First-principles data

1. ferroelectric orthorhombic HfO2 (space group Pca21) with 1.56% of the anion sites occupied by S, fully relaxed Hf32O63S supercell: r²SCAN (remark: not checked against measurements) bulk modulus (Voigt–Reuss–Hill average) 216 GPa, shear modulus G (VRH) 114 GPa
2. polar Pca2₁ HfO2 with cation-site fractions of 6.25% Mg and 6.25% W, zero stress, one Hf28Mg2W2O64 special quasirandom structure (SQS): PBEsol (remark: not checked against measurements) bulk modulus (Voigt–Reuss–Hill average) 200 GPa, shear modulus G (VRH) 104 GPa
3. Hf0.75Zr0.25O2 (polar orthorhombic Pca2₁) doped with Ca on 6.25% of the cation sublattice and charge-balanced by vacancies on 3.12% of O sites, zero stress, one Hf23Zr7Ca2O62 special quasirandom structure (SQS): r²SCAN (remark: not checked against measurements) bulk modulus (Voigt–Reuss–Hill average) 206 GPa, shear modulus G (VRH) 100 GPa